Simulation summary

Formula  Symmetry  System  Method  Remark  Substitution energy E_sub [eV]
monoclinic Ca2 Mg1 O6 Ru1  C2/m, No. 12  substitutional lithium on the magnesium site, 1 out of 4  r2SCAN+rVV10  doubtful: it includes the strain energy of another functional's geometry  3.12
tetragonal Al4 As3 Ga1 Sb2  I-4m2, No. 119  substitutional germanium on the aluminum site (site 1 of 2), 1 out of 20  optB88-vdW  doubtful: it includes the strain energy of another functional's geometry  1.43